formula; case; theory; remark; E_vac − E_VBM [eV]
SnSe2; neutral Sn-on-Se antisite in a sheet, under +0.5% of biaxial strain in its plane, 36-atom cell; PBE+D3(BJ); doubtful; 5.4